Simulation summary

Within HSE06, SnSi3O8 (Pmm2) is found to have a computed energy band gap of 5.00 eV.